BaMgSbF in P4/nmm by r2SCAN → G 25 GPa, modulus of elasticity in tension 64 GPa